Computed values

| formula | space group | case | theory | DOS near E_F (about ±0.4 eV) [states/eV per atom] |
|---|---|---|---|---|
| PbTe3 | P4/nmm | Al substitutional on Pb (Al_Pb), 1 in 8 | r²SCAN-L | 0.481 |